First-principles data

Task: estimate the r2SCAN-D4/SMD//B3LYP-D4 with 12 explicit outer waters result for the complexation equilibrium [Ba(H2O)9]²⁺ + C2H4NO2⁻ ⇌ [Ba(C2H4NO2)(H2O)8]⁺ + H2O in water (ligand, in any protonation state: glycinate) (remark: the same calculation in ωB97M-V/SMD missed its lab check; the method's mean absolute error on like measurements is 2.9 log units).
Answer: log₁₀ K_bind (25 °C) 2.4

Task: estimate the PBE0-D3(BJ)/SMD//B3LYP-D4 with no outer waters result for the reaction [Pd(C3H4N2)(H2O)3]²⁺ + C3H4N2 ⇌ [Pd(C3H4N2)2(H2O)2]²⁺ + H2O in aqueous solution (ligand, in any protonation state: imidazole) (remark: the same calculation in ωB97M-V/SMD missed its lab check; the method's mean absolute error on like measurements is 10.0 log units).
Answer: log₁₀ K_bind (25 °C) 13.7

Q: What does ωB97M-V/C-PCM//B3LYP-D4 with no outer waters give for [Co(C3H4N2)(H2O)5]³⁺(aq) + C3H4N2(aq) ⇌ [Co(C3H4N2)2(H2O)4]³⁺(aq) + H2O (ligand, in any protonation state: pyrazole) (remark: the same calculation in ωB97M-V/SMD missed its lab check)?
A: The log₁₀ K_bind (25 °C) is 9.7.

Q: What does ωB97M-V/SMD//B3LYP-D4 with no outer waters give for the reaction [Ba(H2O)9]²⁺ + NH3 ⇌ [Ba(NH3)(H2O)8]²⁺ + H2O in aqueous solution (remark: this method missed its lab check; the method's mean absolute error on like measurements is 9.3 log units)?
A: The log₁₀ K_bind (25 °C) is -0.2 and the standard reaction Gibbs energy at 25 °C is 1.0 kJ mol⁻¹.

Q: What does LC-ωPBE-D3(BJ)/SMD//B3LYP-D4 with no outer waters give for [Ti(H2O)6]³⁺(aq) + C3H2O4²⁻(aq) ⇌ [Ti(C3H2O4)(H2O)4]⁺(aq) + 2 H2O (ligand, in any protonation state: malonate) (remark: the same calculation in ωB97M-V/SMD missed its lab check; the method's mean absolute error on like measurements is 10.4 log units)?
A: The log₁₀ K_bind (25 °C) is 25.0.

Task: estimate the r2SCAN-D4/SMD//B3LYP-D4 with no outer waters result for the equilibrium [Ti(H2O)6]³⁺ + C2H4O7P2⁴⁻ ⇌ [Ti(C2H5O7P2)(OH)(H2O)3]⁻ + 2 H2O in aqueous solution (ligand, in any protonation state: 1-hydroxyethane-1,1-diphosphonate) (remark: the same calculation in ωB97M-V/SMD missed its lab check; the method's mean absolute error on like measurements is 10.1 log units).
Answer: log₁₀ K_bind (25 °C) 52.6

Q: What does ωB97M-V/SMD//B3LYP-D4 with 12 explicit outer waters plus a DLPNO-CCSD(T) correction found without them give for the aqueous equilibrium [Pb(C2H3O2)(H2O)3]⁺ + C2H3O2⁻ ⇌ [Pb(C2H3O2)2(H2O)] + 2 H2O (ligand, in any protonation state: acetate) (remark: the same calculation in ωB97M-V/SMD missed its lab check; the method's mean absolute error on like measurements is 2.3 log units)?
A: The log₁₀ K_bind (25 °C) is 3.5.

Task: estimate the ωB97M-V/SMD//B3LYP-D4 with no outer waters result for the reaction [Ge(H2O)4]²⁺ + C3H2O4²⁻ ⇌ [Ge(C3H2O4)(H2O)] + 3 H2O in aqueous solution (ligand, in any protonation state: malonate) (remark: this method missed its lab check; the method's mean absolute error on like measurements is 9.3 log units).
Answer: log₁₀ K_bind (25 °C) 28.3 and standard reaction Gibbs energy at 25 °C -161.7 kJ mol⁻¹

Q: What does ωB97M-V/SMD//B3LYP-D4 with 12 explicit outer waters plus a DLPNO-CCSD(T) correction found without them give for [Ga(NH2OH)2(H2O)4]³⁺(aq) + NH2OH(aq) ⇌ [Ga(NH2OH)3(H2O)3]³⁺(aq) + H2O (ligand, in any protonation state: hydroxylamine) (remark: the same calculation in ωB97M-V/SMD missed its lab check; the method's mean absolute error on like measurements is 2.3 log units)?
A: The log₁₀ K_bind (25 °C) is 0.6.

Task: estimate the ωB97M-V/SMD//B3LYP-D4 with no outer waters result for the reaction [Cu(H2O)6]²⁺ + C7H6N2 ⇌ [Cu(C7H6N2)(H2O)5]²⁺ + H2O in aqueous solution (ligand, in any protonation state: benzimidazole) (remark: this method missed its lab check; the method's mean absolute error on like measurements is 9.3 log units).
Answer: log₁₀ K_bind (25 °C) 4.9 and standard reaction Gibbs energy at 25 °C -28.1 kJ mol⁻¹

Task: estimate the ωB97M-V/SMD//B3LYP-D4 with no outer waters result for the aqueous-phase ligand exchange [Bi(C2O4)(H2O)6]⁺ + C2O4²⁻ → [Bi(C2O4)2(H2O)3]⁻ + 3 H2O (ligand, in any protonation state: oxalate) (remark: this method missed its lab check; the method's mean absolute error on like measurements is 9.3 log units).
Answer: log₁₀ K_bind (25 °C) 15.9 and standard reaction Gibbs energy at 25 °C -91.0 kJ mol⁻¹

Q: What does PBE0-D3(BJ)/SMD//B3LYP-D4 with no outer waters give for [Ce(H2O)8]³⁺(aq) + C7H3NO4²⁻(aq) ⇌ [Ce(C7H3NO4)(H2O)6]⁺(aq) + 2 H2O (ligand, in any protonation state: dipicolinate) (remark: the same calculation in ωB97M-V/SMD missed its lab check; the method's mean absolute error on like measurements is 10.0 log units)?
A: The log₁₀ K_bind (25 °C) is 19.5.